Simulation summary

Task: estimate the transition-state theory on HSE06-D3(BJ)//r2SCAN+rVV10 result for bis(ethylcyclopentadienyl)ruthenium adsorbed on a full inhibitor layer of (diethylamino)trimethylsilane (bound by SiMe3(NEt2) + H* → SiC3H9* + C4H11N; 2.8 per nm²), less one molecule per cell, on amorphous SiO2 with 4.1 OH per nm² (1.45 nm² cell) (remark: not checked against measurements; one patch of a glass that a learned potential made; the slab has a lower form; with estimated vibrations).
Answer: Arrhenius desorption activation energy of the intact molecule at 250 °C 0.80 eV, base-10 logarithm of the rate constant for desorption of the intact molecule in s⁻¹ at 150 °C 8.6, base-10 logarithm of the rate constant for desorption of the intact molecule in s⁻¹ at 250 °C 10.5 and base-10 logarithm of the rate constant for desorption of the intact molecule in s⁻¹ at 350 °C 11.7